Calculated properties

Al4Ni3Co in Im-3m; MEAM (force field); energy of mixing from CoAl and NiAl in the Pm-3m structure 45.25 meV/atom